Computed values

| Formula | System | Theory | Remark | Result |
|---|---|---|---|---|
| interstitial oxygen near the interface between amorphous HfO2 and the underlying amorphous InGa3Zn2O8 | 1.0 Å into amorphous InGa3Zn2O8 from interface 2, bonded to 1 Hf + 1 In + 2 O at charge +2 and to 2 Hf + 1 In at charge -2 | r2SCAN meta-GGA | one site in one model; the glass itself may hold the carrier; the same calculation in HSE06 missed its lab check | ε(+1/0) − E_VBM, a-InGa3Zn2O8 0.19 eV |
| interstitial O near the interface of amorphous Al2O3 on amorphous InGa3Zn2O8 | 4.4 Å into the amorphous InGa3Zn2O8 from interface 1, bonded to 1 In + 2 O at charge +2, bonded to 1 Ga + 1 In + 1 Zn at charge -2 | TASK | one site in one model; the glass itself may hold the carrier; its depth differs with its charge; the same calculation in HSE06 missed its lab check | ε(+2/+1) − E_VBM, a-InGa3Zn2O8 0.01 eV |